First-principles data

Task: estimate the r2SCAN shifted to the HSE06 gap result for Rb2Pa(BO3)2 (R-3m).
Answer: no(589 nm) 1.74 and real part of the refractive index for E ∥ c at 589 nm 1.67

Task: estimate the r2SCAN shifted to the HSE06 gap result for KLiPbF6 (P-31c).
Answer: no(589 nm) 1.48 and real part of the refractive index for E ∥ c at 589 nm 1.45

Task: estimate the r2SCAN shifted to the HSE06 gap result for Bi2InTaO7 (Imma).
Answer: na(589 nm) 2.51, b-axis refractive index at 589 nm 2.47 and real part of the refractive index for E ∥ c at 589 nm 2.45

Task: estimate the r2SCAN shifted to the HSE06 gap+SOC result for Rb4K2BiSb (P-6m2).
Answer: no(589 nm) 2.56 and real part of the refractive index for E ∥ c at 589 nm 2.70

Task: estimate the r2SCAN shifted to the HSE06 gap result for KHfON (Pca21).
Answer: na(589 nm) 1.96, b-axis refractive index at 589 nm 1.94 and real part of the refractive index for E ∥ c at 589 nm 1.99

Task: estimate the r2SCAN+U+rVV10 shifted to the HSE06 gap result for MnFeCl5 (C2/c).
Answer: b-axis refractive index at 589 nm 2.14, real part of the refractive index at 589 nm with the electric field 10° off the a axis 2.24 and n (λ = 589 nm, E nearly ⊥ ab) 2.67

Task: estimate the r2SCAN+rVV10 shifted to the HSE06 gap result for Rb2NbBr5Cl (I4mm).
Answer: no(589 nm) 2.01 and real part of the refractive index for E ∥ c at 589 nm 2.07

Q: What does r2SCAN+rVV10 shifted to the HSE06 gap give for W3Te2Se4 (P-6m2)?
A: The no(589 nm) is 4.42 and the real part of the refractive index for E ∥ c at 589 nm is 3.44.

Task: estimate the r2SCAN+rVV10 shifted to the HSE06 gap result for BaSrPBr (R3m).
Answer: no(589 nm) 2.77 and real part of the refractive index for E ∥ c at 589 nm 2.56

Task: estimate the r2SCAN+U shifted to the HSE06 gap result for Ba3Ti2VO8 (P-3m1).
Answer: no(589 nm) 2.11 and real part of the refractive index for E ∥ c at 589 nm 2.17

Q: What does r2SCAN+rVV10 shifted to the HSE06 gap give for K2RhBr5 (Cmcm)?
A: The na(589 nm) is 2.14, the b-axis refractive index at 589 nm is 2.17 and the real part of the refractive index for E ∥ c at 589 nm is 3.02.

Task: estimate the r2SCAN+rVV10 shifted to the HSE06 gap result for C12H21CuN2Si (P-1).
Answer: real part of the refractive index at 589 nm with the electric field 44° off the a axis 1.64, RI at 589 nm (vibration direction 19° from b) 1.78 and refractive index (589 nm, 37° from c) 1.88